First-principles data

According to SevenNet-0 (machine-learned potential), CaRu2SO5 (Cm) (remark: doubtful: the cell and its end members may not have kept one structure) has an energy of mixing from CaRu2O6 and CaRu2S6 in the P-31m structure of 59.26 meV/atom. According to DFT (PBEsol), CaRu2S5O (Cm) (remark: doubtful: the cell and its end members may not have kept one structure) has an energy of mixing from CaRu2O6 and CaRu2S6 in the P-31m structure of 33.47 meV/atom.